Formula	Space group	System	Method	Volume [Å³ per atom]
Ga4Se3S	P3m1	-1.2% biaxial strain in the (0001) plane	SevenNet-l3i5+D3(BJ) (machine-learned potential)	23.4